Computed values

monoclinic TiHf₂PtSe₈ (titanium hafnium platinum selenide) [#10] by LDA (remark: doubtful: it includes the strain energy of another functional's geometry) -> energy of mixing from TiPt3Se8 and TiHf3Se8 in the P2/m structure 29.51 meV/atom
(112̄0) hexagonal Nb₄GeC₂Sb surface [#187], film 6.5 angstroms in thickness by HSE06 (remark: doubtful: it includes the strain energy of another functional's geometry) -> surface energy 2.2 J/m2
tetragonal LiCl (lithium chloride) [#136], (1 1 0) slab, film 11.6 angstroms in thickness by HSE06 -> theoretical band gap 5.0 eV; vs experiment: bulk LiCl (phase not stated): band gap = 9.4 eV (minimum gap)
(1 0 0) tetragonal ordered CdS₀.₄Se₀.₆ surface [#119], film 8.5 angstroms in thickness by HSE06 -> theoretical band gap 2.3 eV
orthorhombic Ir₆Zn₅Ge (iridium zinc germanide) [#65], (0 1 0) slab, film 19.1 angstroms in thickness by LDA -> density of states within about 0.2 eV of the Fermi level 0.529 states/eV per atom
La6SnO12 [R-3], neutral O vacancy (next to 1 Sn), 38-atom cell, from the pure elements by r2SCAN -> defect formation energy -0.6 eV
rhombohedral Sc-Rh-Zn compound Sc₃Rh₄Zn [#166], scandium-site lutetium (LuSc) (14-fold site), 1 of 12 replaced by PET-MAD-S 1.6 (machine-learned potential) -> substitution energy 0.3 eV
2H-TaS2 [P63/mmc], Mg substituting for Ta, 1 in 8 by r2SCAN+D3(BJ) (remark: doubtful: the cells may differ in a second way, such as a distortion that only some of them made, so their differences needn't come from the stated change) -> density of states within about 0.4 eV of the Fermi level 0.504 states/eV per atom
monoclinic Hf₂Zr₅C₃N₄ [#8], neutral zirconium vacancy (VZr) (site 1 of 5), supercell of 42 atoms by r2SCAN+D3(BJ)+SOC -> density of states within about 0.4 eV of the Fermi level 0.215 states/eV per atom
half-Heusler TiIrAs [F-43m], (110) surface, 8.3 Å film by r2SCAN -> electron affinity 4.2 eV
monoclinic La₄GaSb (lanthanum gallium antimonide) [#15] by BLYP -> volume 35 Å³/atom
Ni3Sb [Pm-3n], Bi substituting for Sb, 1 in 8 by r2SCAN -> lattice constant a 4.696 Å